crystal & space group & system & theory & remark & result & experiment \\
\hline
NbMoCN & P3m1 & - & GGA-PBE & - & V/N 10.8 Å^3/atom & - \\
LaNbO₄ (lanthanum orthoniobate) & I4₁/a & Sn on the Nb site, 1/4 substitution & LAK & - & net magnetic moment of the simulation cell (spin only) 1 Bohr magnetons; maximum atom-resolved spin moment 0.119 Bohr magnetons & - \\
TiNbO4 & - & (100) film, about 13 Å thick ({110} on the underlying tetragonal axes), with S for the outermost O & HSEsol & - & theoretical VBM–CBM gap 0.00 eV & - \\
SrCa₅ (1 0 0) surface & C2/m & t_film = 6.5 Å & GGA-PBEsol & doubtful & average DOS within approximately ±0.2 eV of the Fermi level 0.850 states/eV per atom & - \\
CsKBr₂ (112̄0) surface & R3̄m & t_film = 7.4 Å & HSE06@PBE & - & ionization energy 6.11 eV & - \\
Ga₈Te₄Se₃S & P3m1 & - & PBE+D3(BJ) & - & V/N 26.8 Å^3/atom & - \\
Zn₂Cd₂S₂SeTe & Pm & - & GGA-PBEsol & - & V/N 24.8 Å^3/atom & - \\
RbTlO (1 0 0) surface & P4/nmm & t_film = 7.6 Å & GGA-PBEsol & - & ionization energy 3.64 eV & - \\
InAlP₂ & P4̄m2 & Si on the Al site, 1/8 substitution & WC & - & theoretical widest DOS gap near the Fermi level EF 1.025 eV; theoretical electronic gap between occupied and empty levels 0.000 eV & Al0.5In0.5P (alloy, F-43m): smallest direct gap = 2.61 eV (film, 6e+17 carriers per cm³, p-type cladding layer in laser structure, photoreflectance) \\
LiRhAl2 & Fm-3m & neutral Al-on-Rh antisite, 32-atom cell & GGA-PBEsol & - & average DOS within approximately ±0.4 eV of the Fermi level 0.310 states/eV per atom & - \\
NaFeO₂ (sodium ferrite) & R3̄m & (112̄0) face, t_film = 8.6 Å & DFT-LDA & - & magnetic moment per atom 0.42 μB per atom & - \\
CsK3Cl4 & Pm-3m & - & rSCAN & doubtful & orientationally averaged effective hole mass (harmonic average) 1.395 m_e & - \\
YScInN₃ (1 1 0) surface & I4mm & t_film = 9.5 Å & HSE06 hybrid DFT & - & theoretical VBM–CBM gap 1.62 eV & - \\
NbWS3Se & P3m1 & neutral Se-on-S antisite (site 1 of 3), 24-atom cell, from the pure elements & r2SCAN meta-GGA & doubtful: it includes the strain energy of another functional's geometry & E_f 0.48 eV & - \\
CaMgSi (calcium magnesium silicide) & Pnma & (0 0 1) face, t_film = 12.4 Å & DFT-LDA & - & ionization energy 2.81 eV & - \\
Bi₂Te₃ (dibismuth tritelluride) & R3̄m & two-dimensional structure, 1 monolayer & PBE+D3(BJ) & - & cleavage energy Ecl 0.45 J/m² & - \\